Calculated properties

r²SCAN+rVV10 gives a-Sn₀.₄₂In₀.₃₇Zn₀.₂₁O₁.₆ (remark: a learned potential made the glass; this method failed its lab check; its conductivities tend to be low) a k_AF (T = 600 K) of 0.894 W/mK.